{"compound": "freestanding HfO2 membrane with (010) faces and 6 cation layers, derived from the monoclinic P21/c polymorph", "system": "with 1 HF taken up on each face per 26 Å² cell", "method": "r2SCAN+rVV10", "remark": "not checked against measurements; sensitive to the arrangement of H", "abs. face-to-face vacuum-level offset [eV]": 0.00, "IP − IP_bare (each from the bulk valence band edge and averaged over both faces) [eV]": -0.40}